DFT results

* WSSe (R3m), sheet, 2 layers: PBEsol+D3(BJ)-ATM (remark: doubtful) ionization potential 4.33 eV
* In6Se3Te2S (No. 8), 2D slab, 2 monolayers: PBE+D3(BJ) (remark: doubtful) ionization potential 5.27 eV
* HfZrO4(010) (No. 11), 7.2 Å thick: PBE0@PBE ionization potential 7.39 eV
* α-PbO, 2D slab, layer count 1: DFT-LDA ionization potential 4.90 eV